{"compound": "NbFe₂Te₃", "space_group": "No. 11", "system": "freestanding sheet, 2L", "method": "rVV10", "average nearest-neighbour interatomic distance [angstrom]": 2.626, "vertical distance between the top and bottom atoms [angstrom]": 11.25, "average spacing between neighboring layers [angstrom]": 7.174}
{"compound": "Ru₂Al₃", "space_group": "No. 139", "system": "substitutional Sb on the Ru site, on 1 of 10 sublattice sites", "method": "HSE06 hybrid DFT", "energy of substitution [eV]": 3.79}